Simulation summary

formula  space group  system  method  remark  result
Sc5Al3N8  P4mm  neutral Al vacancy (site 2 of 2), 32-atom cell  LDA  doubtful  net magnetic moment of the simulation cell (spin only) 0.970 Bohr magnetons
InGaAl₂O₆  R3m  lead replacing indium, 1 in 4  HSE06  doubtful  net magnetic moment of the simulation cell (spin only) 0.500 Bohr magnetons; max. atomic spin moment m_s 0.151 Bohr magnetons
MgTe  R3m  phosphorus replacing tellurium (site 3 of 3), 1 in 12  LDA  doubtful  net magnetic moment of the simulation cell (spin only) 0.458 Bohr magnetons; max. atomic spin moment m_s 0.082 Bohr magnetons
Zn₈S₃Se₄Te  Pm  antimony replacing sulfur (site 1 of 3), 1 in 6  PBEsol  doubtful  net magnetic moment of the simulation cell (spin only) 0.334 Bohr magnetons; max. atomic spin moment m_s 0.073 Bohr magnetons
Cu2ZnSiS4  Pmn21  Ga substituting for Zn, 1 in 4  r2SCAN  -  net magnetic moment of the simulation cell (spin only) 1 Bohr magnetons; max. atomic spin moment m_s 0.242 Bohr magnetons
Cu3PSe4  Pmn21  Mo substituting for P, 1 in 4  BEEF-vdW  -  net magnetic moment of the simulation cell (spin only) 1 Bohr magnetons; max. atomic spin moment m_s 0.796 Bohr magnetons
L12 FePd₃  -  ruthenium replacing iron, 1 in 8  BEEF-vdW  doubtful  net magnetic moment of the simulation cell (spin only) 32.74 Bohr magnetons
Ni₂Mo₃O₈  P6₃mc  neutral oxygen-site vacancy (next to 3 Mo), 26-atom cell  PBEsol  -  net magnetic moment of the simulation cell (spin only) 8 Bohr magnetons; max. atomic spin moment m_s 1.493 Bohr magnetons
Ca2HgBr6  C2/m  neutral Ca vacancy, 27-atom cell  PBEsol+SOC  -  net magnetic moment of the simulation cell (spin only) 1.964 Bohr magnetons; max. atomic spin moment m_s 0.308 Bohr magnetons; magnitude of the largest atomic orbital magnetic moment 0.026 Bohr magnetons
orthorhombic BeSiN2  Pna21  Bi substituting for Be, 1 in 8  optB88-vdW  -  net magnetic moment of the simulation cell (spin only) 0.985 Bohr magnetons; max. atomic spin moment m_s 0.339 Bohr magnetons
CaMn₂NAs  Cmcm  neutral boron at an interstitial site, 30-atom cell  BEEF-vdW  -  net magnetic moment of the simulation cell (spin only) 1.015 Bohr magnetons; max. atomic spin moment m_s 3.142 Bohr magnetons
Al₆C₃N₂  R-3m  tungsten replacing aluminum (next to 1 N), 1 in 24  r2SCAN  doubtful  net magnetic moment of the simulation cell (spin only) 0.093 Bohr magnetons; max. atomic spin moment m_s 0.045 Bohr magnetons
GaNbO₄  I-4  magnesium replacing gallium, 1 in 4  vdW-DF-cx  -  net magnetic moment of the simulation cell (spin only) 1 Bohr magnetons; max. atomic spin moment m_s 0.120 Bohr magnetons
chalcopyrite CuAlSe₂  I-42d  palladium replacing aluminum, 1 in 10  HSEsol  doubtful  net magnetic moment of the simulation cell (spin only) 3 Bohr magnetons; max. atomic spin moment m_s 0.852 Bohr magnetons
Ni₂SiO₄  Fd-3m  tin replacing nickel, 1 in 8  LDA  doubtful: the moment doesn't fit the electron count, so bands are partly filled on this k-mesh  net magnetic moment of the simulation cell (spin only) 13.37 Bohr magnetons; max. atomic spin moment m_s 1.514 Bohr magnetons
Ga5AlP2Sb4  P3m1  Cd substituting for Al, 1 in 4  PBEsol  doubtful: the moment doesn't fit the electron count, so bands are partly filled on this k-mesh  net magnetic moment of the simulation cell (spin only) 0.698 Bohr magnetons; max. atomic spin moment m_s 0.065 Bohr magnetons
FePt₂Ni  P4/mmm  cadmium replacing nickel, 1 in 8  HSE06  doubtful  net magnetic moment of the simulation cell (spin only) 42.85 Bohr magnetons
Bi3SbO7  P-1  Mg substituting for Bi (6-fold site), 1 in 12  LDA  -  net magnetic moment of the simulation cell (spin only) 1 Bohr magnetons; max. atomic spin moment m_s 0.181 Bohr magnetons
K₂Hg₂SO₃Cl₄  P2₁/m  neutral sulfur-on-mercury antisite (next to 2 Cl), 24-atom cell  SCAN+rVV10  -  net magnetic moment of the simulation cell (spin only) 2 Bohr magnetons; max. atomic spin moment m_s 0.872 Bohr magnetons
Bi₄Sb₂SeTe₈  P3m1  neutral bismuth-site vacancy (site 2 of 4), 45-atom cell  LDA (VWN)  doubtful  net magnetic moment of the simulation cell (spin only) 0.001 Bohr magnetons; max. atomic spin moment m_s 0.000 Bohr magnetons
InP  -  cobalt replacing indium, 1 in 16  r2SCAN  doubtful: the moment doesn't fit the electron count, so bands are partly filled on this k-mesh  net magnetic moment of the simulation cell (spin only) 2.82 Bohr magnetons; max. atomic spin moment m_s 2.087 Bohr magnetons
CaGa₂O₄  Fd-3m  sodium replacing calcium, 1 in 4  r2SCAN  -  net magnetic moment of the simulation cell (spin only) 1 Bohr magnetons; max. atomic spin moment m_s 0.210 Bohr magnetons
CaCuF5  C2/c  Y substituting for Ca, 1 in 4  WC  not the ground state; doubtful: the moment doesn't fit the electron count, so bands are partly filled on this k-mesh  net magnetic moment of the simulation cell (spin only) 6.129 Bohr magnetons; max. atomic spin moment m_s 0.938 Bohr magnetons
Cs₂AgCuBr₆  I4/mmm  barium replacing cesium, 25% Ba  LDA  doubtful  net magnetic moment of the simulation cell (spin only) 0.000 Bohr magnetons; max. atomic spin moment m_s 0.000 Bohr magnetons
SrGaF₅  C2/c  oxygen replacing fluorine (site 3 of 3), 1 in 20  r2SCAN+D3(BJ)  -  net magnetic moment of the simulation cell (spin only) 1 Bohr magnetons; max. atomic spin moment m_s 0.832 Bohr magnetons
Na₂TiTeO₆  R-3  neutral titanium-on-tellurium antisite, 40-atom cell  PBEsol  doubtful: the moment doesn't fit the electron count, so bands are partly filled on this k-mesh  net magnetic moment of the simulation cell (spin only) 1.333 Bohr magnetons; max. atomic spin moment m_s 0.122 Bohr magnetons
LaInF₆  Fm-3m  neutral hydrogen at an interstitial site, 32-atom cell  LDA  -  net magnetic moment of the simulation cell (spin only) 1 Bohr magnetons
ZnIn₂S₂Se₂  P1  phosphorus replacing sulfur (site 2 of 2), 1 in 10  r2SCAN+D3(BJ)-ATM  -  net magnetic moment of the simulation cell (spin only) 1 Bohr magnetons; max. atomic spin moment m_s 0.470 Bohr magnetons
Ta₂VO₆  P4₂/mnm  ruthenium replacing vanadium, 1 in 4  r2SCAN  not the ground state  net magnetic moment of the simulation cell (spin only) 9 Bohr magnetons; max. atomic spin moment m_s 2.213 Bohr magnetons
CuI2O6  P21/m  neutral O vacancy (site 3 of 4), 36-atom cell  rVV10  -  net magnetic moment of the simulation cell (spin only) 4 Bohr magnetons; max. atomic spin moment m_s 0.629 Bohr magnetons
Na₃LuCl₆  R3  neutral sodium-site vacancy (site 3 of 3), 30-atom cell  r2SCAN+D4  -  net magnetic moment of the simulation cell (spin only) 0.995 Bohr magnetons; max. atomic spin moment m_s 0.136 Bohr magnetons
Ge2AlTaO6  -  Bi substituting for Ge in a sheet, 1 in 6  PBEsol  -  net magnetic moment of the simulation cell (spin only) 1 Bohr magnetons; max. atomic spin moment m_s 0.179 Bohr magnetons